* BiTeS (C2/m): r2SCAN+rVV10 reflectance (450 nm) 45 %, reflectance (550 nm) 40 %, reflectance (633 nm) 41 %, reflectance (650 nm) 41 %